PBE gives a neutral vacancy on the N sublattice (V_N) (site 3 of 3) in Hf5N5O2 (space group C2/m) (simulation box of 36 atoms) an average outward relaxation of the first-neighbor shell around the defect of 0.072 angstrom and a largest displacement of a host atom of 0.170 angstrom. r2SCAN+D3(BJ) gives a nanosheet of SnSSe (space group Cm) (thickness 1 layer) (remark: doubtful) an electron affinity of 5.23 eV. LDA gives MgAlB4(100) (space group Immm) (thickness t = 6.1 Å) a near-Fermi-level density of states (DOS, window half-width ≈ 0.2 eV) of 0.282 states/eV per atom. PBE gives TiNbAlC(10-10) (space group P-3m1) (thickness t = 13.3 Å) a near-Fermi-level density of states (DOS, window half-width ≈ 0.2 eV) of 0.554 states/eV per atom. r2SCAN predicts that BaSnF6(11-20) (space group R-3) (thickness t = 11.4 Å) (remark: doubtful: it includes the strain energy of another functional's geometry) has a surface energy per unit area of 0.29 J/m². PBE+D3(BJ) predicts that a sheet of RuPd4AlI2 (space group I4/mmm) (1 layer) has a cleavage energy of 0.49 J/m². r2SCAN predicts that Li4TaBiV2O12 (space group R3) has a calculated band gap E_g of 1.67 eV. PBEsol predicts that Sn2CGe (space group R3m) has a formation energy per atom of 0.65 eV atom⁻¹.